DFT results

In the lab, AlAs (zincblende, F-43m) at ambient pressure shows a = 5.661 Å (298 K). aluminum arsenide [F4̄3m] (under a constant hydrostatic pressure of 8 GPa) was studied in RPBE, where its a equals 5.577 Å.
Within ωB97X-D3(BJ), the reactant complex of the gas-phase oxidative addition Ru(dmbd)(CO)2 + HBr → RuH(dmbd)Br(CO)2 (singlet; dmbd: 2,3-dimethylbutadiene) is found to have a d(Br–H) for the bond broken by the reaction of 1.43 Å, a bromine-hydrogen bond order from Mayer analysis for the bond that the reaction breaks of 0.95, a Ru–Br distance (bond formed in the reaction) of 2.62 Å, a Mayer bond order (MBO) of the Ru–Br bond created during the reaction of 0.41, a Ru–H distance (bond formed in the reaction) of 3.29 Å and a Mayer bond order (MBO) of the Ru–H bond created during the reaction of 0.00.
Within PBEsol, Si atom adsorption on the (0001) surface of ruthenium metal [P6₃/mmc] (unreconstructed, with the B step (close-packed, with a triangular microfacet), on the vicinal (01-19) surface with terraces 10.5 Å wide on average, between A and B steps in turn, one Si per 8.1 Å of step, with Si at the step, in an hcp hollow, bonded to 1 Ru of the step's edge and 2 Ru of the terrace) is found to have a vertical distance above the unrelaxed step edge of 1.62 Å, a lateral position relative to the bulk-terminated step edge (lower-terrace side positive) of -1.53 Å and a closest Si-Ru contact of 2.34 Å.
Within r2SCAN, a N–S defect pair (N_P–S_P) in indium(III) phosphide (charge +1, Cs symmetry, local vibrational mode: the 2nd highest of 3) is found to have a harmonic vibrational wavenumber of 434 1/cm, a vibrational wavenumber in the harmonic approximation using a cell with 64 sites and a single k point of 434 1/cm and a harmonic vibrational frequency with the defect's ¹⁴N replaced by ¹⁵N of 421 1/cm.
Au migration by the vacancy mechanism in VN [P-6m2] (on V's site, paired with a vacancy of V) was studied in PBEsol on r2SCAN geometries (remark: not checked against measurements; a structure wasn't relaxed in its final electronic state; activation energies built on it missed their lab check), where its activation energy for migration within the (001) plane equals 3.28 eV, its upper limit on the migration energy for diffusion in all three dimensions equals 3.28 eV and its energy of the highest solute–vacancy exchange transition state above the lowest-energy solute–vacancy pair equals 2.60 eV.
A Tc-on-Al substitution (Tc_Al) in corundum (aluminum oxide) (charge +3, spin 1/2, about C1 symmetry, nucleus: O with 3 Al at 1.92 to 2.10 Å and 1 Tc at 1.97 Å, 1.97 Å from the atom with the most spin) was studied in r2SCAN on HSE06 geometries, where its e²qQ/h for ¹⁷O equals 3.30 MHz and its Voronoi spin population of the atom equals 0.051 electrons.
Within LDA on r2SCAN+rVV10 geometries, an unsupported 6-cation-layer HfO₂ (001) slab cleaved from the antipolar Pbca phase (indexed on a 10.0 × 5.2 × 5.0 Å cell, with 5 H2O taken up on each face per 52 Å² cell) (remark: the same calculation in r2SCAN+rVV10 missed its lab check; the bare film is only metastable) is found to have an average adsorption energy E_ads per H₂O molecule, referenced to the clean slab (negative if favourable) of -1.726 eV.
Within r2SCAN, a C–vacancy defect pair (C_B–V_B) in h-boron nitride (at the measured lattice, charge -2, atom: N with 1 C at 1.28 Å and 1 B at 1.41 Å, 1.3 Å from the defect) is found to have a QTAIM atomic charge of N in the ground state of -1.67 e and a shift in the QTAIM atomic charge of N from its value in the defect-free crystal of 0.55 e.
Within r2SCAN-D4/SMD//B3LYP-D4, the aqueous cleavage of the Si-H bond of SiH3-H by acid hydrolysis with H3O⁺ (3 further explicit waters, etchant at 1 mol/L, direct path with no adduct) (remark: this method missed its lab check; probably too high, as the hydronium must stay beside the bond) is found to have a ΔGRC relative to isolated reactants (T = 25 °C) of 30.4 kJ/mol, a Gibbs energy of activation Δ‡G from separated reactants (silicon–oxygen bond formation, silicon–hydrogen bond cleavage and 3 hydrogen transfers, T = 25 °C) of 116.9 kJ/mol and a G_rel of the product complex (25 °C, reference: infinitely separated reactants) of -20.8 kJ/mol.
As at the Ga site near the In₀.₅Ga₀.₅As(110) interface with Al₂O₃ on top (9.1 Å into the In0.5Ga0.5As from interface 2, the lower (110) face of In0.5Ga0.5As against Al2O3, at a site bonded to 4 As) was studied in TASK (remark: one site in one model; the same calculation in HSE06 missed its lab check), where its thermodynamic charge-state transition energy (+2/+1) from the valence band top of In₀.₅Ga₀.₅As equals 0.10 eV and its thermodynamic charge-state transition energy (+1/0) from the valence band top of In₀.₅Ga₀.₅As equals 0.51 eV.
Within r2SCAN+rVV10, the reaction TiCl4 → TiCl3* + Cl* (dissociative adsorption) on β-Ga₂O₃(010) without adsorbates (1.37 nm² cell) (remark: this method missed its lab check on barriers; a higher saddle may lie on the way; a lower path may exist; other bonds change too; the saddle covers only a later part of the step; the saddle covers only part of the step) is found to have a ΔE‡_rev of 0.54 eV.
Within RPBE ΔSCF on r2SCAN+rVV10 geometries, a Sb atom (bonded to 3 Cu of the surface) of reacted SbI3 (split into Sb (on Cu) and 3 × I (on Cu)) on clean Cu(111) surface (coverage 1.14 per nm²) (remark: not checked against measurements; other products may be lower) is found to have a work-function-corrected Sb 3d5/2 binding energy shift vs. Sb with 3 bonded I neighbours in SbI₃ vapour (Φ of the adsorbate-free surface added) of -4.69 eV.
Within r2SCAN, a N₂_i molecule in a-In-Ga-Zn-O at an In:Ga:Zn atomic ratio of 4:2:3 (mean over sites beside voids) (remark: a learned potential made the glass; not checked against measurements; a lower hop is often missed; one hop doesn't show how mobile it is) is found to have a lowest Em (single N₂ hop, q = 0) of 1.91 eV.
The band of the Hf-O stretch of OH bonded to Hf (one mode per cell) at the reacting site before the step Hf-O-H* + Ti(OMe)4 → Hf-O-Ti(OMe)3* + MeOH (earlier: HfCl4 binds at O-H and loses Cl as HCl, then H2O replaces the grafted group's Cl with OH, releasing HCl (three times)) on α-cristobalite SiO2(101) with 4.9 single silanols per nm² (1.6 nm² cell) was studied in r2SCAN+rVV10 (remark: not checked against measurements; less sure, as it couples to atoms that were held), where its IR band intensity per simulation cell (electric field along the surface normal) equals 100 km/mol.
Within HSE06+D3(BJ), a V_S–NH complex near the a-Al₂O₃/monolayer MoS₂ interface (1.5 Å into the monolayer MoS2 from interface 1) (remark: one site in one model; not checked against measurements) is found to have a passivation reaction energy (negative if exothermic) exchanging atoms with N2 molecules and H2 molecules (Fermi level at mid-gap of monolayer MoS2) of -3.09 eV and a passivation reaction energy (negative if exothermic) from NH3, releasing H2 (Fermi level at mid-gap of monolayer MoS2) of -1.97 eV.
A surface Ti atom (bonded to 7 Si, and to N of the adsorbate; 0.1 Å above the adsorbate-free surface's top heavy atom; one of 2 alike) beside intact adsorbed Zr(NMe2)4 on pristine (001) facet of C54-type TiSi₂ (coverage 0.64 per nm²) was studied in PBEsol ΔSCF on r2SCAN+rVV10 geometries (remark: its lab check passed, but had no case like this; the thin slab distorts; the surface is metastable, as it has a lower form; a bond of the surface opens), where its Ti 2p3/2 relative binding energy (substrate line set to zero) equals 0.67 eV.
Within PBEsol, tetragonal (P42/nmc) ZrO2 with C on 3.12% of the anion sites and compensating vacancies on 3.12% of the O sites (stress-free, Zr32C2O60 cell) (remark: the same calculation in r2SCAN+rVV10 missed its lab check) is found to have a ΔE relative to the polar Pca2_1 phase of -9.2 meV per formula unit.
Within RPBE//r2SCAN+rVV10, the etch step (*Ge)GeH3 → *GeH + GeH2(g) (GeH2 leaving; once the site has reacted with 2 H2) on Si0.5Ge0.5(100)-(2×1), with one H on each dimer atom (1.22 nm² cell) (remark: r2SCAN+rVV10 missed its lab check on desorption; may include the relief of strain in an etched pit; one random arrangement of the alloy) is found to have an energy change on reaction to the separated products of 1.39 eV.
Within r2SCAN, a Ga atom (bonded to 4 O; 3.71 Å from the defect) at an O vacancy holding one H (charge +1; as H on metal; the missing O was bonded to 4 In; nearest metals In at 2.0 Å, In at 2.0 Å, In at 2.3 Å, In at 3.6 Å and In at 3.6 Å) in amorphous indium gallium zinc oxide with an atomic ratio of In:Ga:Zn = 5:1:3 (remark: such values missed their lab check; a learned potential made the glass) is found to have a NQCC C_Q for Ga-71 of -15.9 MHz and a quadrupole asymmetry parameter η of 0.61.
An O atom (neighbours Zn at 2.09 Å (which has 4 O), In at 2.11 Å (5 O), In at 2.19 Å (6 O), In at 2.22 Å (5 O); 2.65 Å from the defect) at an O vacancy (charge 0; the missing O was bonded to 2 In and 1 Ga; nearest metals Ga at 1.7 Å, In at 2.0 Å, In at 2.5 Å, Zn at 2.9 Å and In at 3.0 Å) in melt-quenched amorphous InGaZnO₄ (quench rate 270 K/ps) (1 eV broadening, energy scale calibrated to ZnO's measured peak) was studied in r2SCAN with a full core hole (remark: not checked against measurements; a learned potential made the glass), where its O K-edge σ_abs at peak 1 of 3 equals 0.86 Mb, its oxygen K-edge photoabsorption cross section at peak 2 of 3 equals 0.76 Mb and its O K-edge absorption cross section at the 3rd of 3 peaks equals 0.80 Mb.
Within r2SCAN + Landauer transport, Ag at the Σ11 [11̄0] symmetric tilt grain boundary with (113) boundary plane in fcc Rh (substituting for Rh, 8.35 solute atoms per nm²) (remark: this method missed its lab check on pure metals' clean boundaries; may not be converged) is found to have a ΔRA relative to the clean boundary of 0.354 fΩ m², an AR of 0.548 fΩ m², a ⟨R⟩, average electron reflection probability of 56.4 % and an area-normalized Landauer conductance of 1.029 ×10¹⁵ S/m².
Within r2SCAN, a recoiling Al atom in AlSb [F-43m] (bonded to 4 Sb, 144-atom cell at 0 K, kicked about 3° off [110], 38° from pointing at a bonded neighbour, on a line that passes 0.2 Å from the Al atom 4.4 Å ahead, one trajectory after a recoil of 11.9 eV) (remark: not checked against measurements) is found to have a stored energy of the relaxed damage of 2.58 eV.
A Sb-on-La substitution (Sb_La) in A-type lanthana (net spin 0 μB at charge +2 and 1 μB at charge +1, in a metastable form at charge +2) was studied in HISS (remark: one charge is never the lowest (negative U); the host also self-traps holes; such barriers missed their lab check, and real ones can be far lower), where its classical barrier for hole capture at charge state +1 (configuration-coordinate diagram) equals 0.25 eV and its nonradiative hole capture barrier in the Marcus approximation, charge state +1 before capture equals 0.07 eV.
C on N's site next to Zn on Al's site in wurtzite AlN [P63mc] (charge -1, spin 1/2, about C3v symmetry, nucleus: C with 3 Al at 1.91 Å and 1 Zn at 2.12 Å, part of the defect and with the most spin) was studied in r2SCAN on HSE06 geometries (remark: in a test radical the isotropic part was over 25% off the all-electron value), where its A_iso(¹³C) equals 66.1 MHz and its anisotropic ¹³C HFC A_aniso (A∥ = A_iso + 2A_aniso) equals 52.2 MHz.